DFT results

DFT-r2SCAN run on hexagonal TiB₂, S atom occupying a B lattice site, substitution level 1/16 finished: near-Fermi-level density of states (DOS, window half-width ≈ 0.4 eV) = 0.264 states/eV per atom
rev-vdW-DF2 run on CaLa₂Cu₃ (space group #123), Hf atom occupying a La lattice site, substitution level 1/8 finished: near-Fermi-level density of states (DOS, window half-width ≈ 0.4 eV) = 0.845 states/eV per atom
DFT-r2SCAN run on Sr₁₂Ag₃Pt (space group #148) finished: near-Fermi-level density of states (DOS, window half-width ≈ 0.4 eV) = 0.809 states/eV per atom, enthalpy of mixing ΔH_mix from the R3̄c end members Sr₃Pt and Sr₃Ag = -5.122 meV/atom
DFT-PBEsol run on MoPAs (space group C2/m), Te substituting for P, 1 in 12 finished: near-Fermi-level density of states (DOS, window half-width ≈ 0.4 eV) = 0.341 states/eV per atom
vdW-DF2 run on Ti₃TaMo₈ (space group #71), Fe atom occupying a Mo lattice site (next to 4 Mo, 1 Ta and 3 Ti), substitution level 1/24 finished: near-Fermi-level density of states (DOS, window half-width ≈ 0.4 eV) = 0.820 states/eV per atom
DFT-PBEsol run on Rh₃P₂ (space group #21), Bi atom occupying a P lattice site, substitution level 1/12 (remark: doubtful: it relaxed to a cell whose proportions differ from the given one's by over 8%) finished: near-Fermi-level density of states (DOS, window half-width ≈ 0.4 eV) = 0.423 states/eV per atom
DFT-r2SCAN run on Pd2AuSn (space group P4/mmm) finished: near-Fermi-level density of states (DOS, window half-width ≈ 0.4 eV) = 0.473 states/eV per atom
DFT-HSE06 run on Ta₂W₃S₉Se (space group #160), neutral W vacancy defect (site 3 of 3), supercell size: 45 atoms finished: near-Fermi-level density of states (DOS, window half-width ≈ 0.4 eV) = 0.251 states/eV per atom
r²SCAN-L run on Ta₃Nb₂N₅ (space group #187) finished: near-Fermi-level density of states (DOS, window half-width ≈ 0.4 eV) = 0.091 states/eV per atom
DFT-HSE06 run on PdPtGe (space group #186) finished: near-Fermi-level density of states (DOS, window half-width ≈ 0.4 eV) = 0.257 states/eV per atom
r²SCAN+SOC run on IrPdNi2Si2 (space group P4mm) finished: near-Fermi-level density of states (DOS, window half-width ≈ 0.4 eV) = 0.390 states/eV per atom
DFT-r2SCAN run on Au7Ag2 (space group P-31m), neutral Ar interstitial, 27-atom cell (remark: doubtful) finished: near-Fermi-level density of states (DOS, window half-width ≈ 0.4 eV) = 0.276 states/eV per atom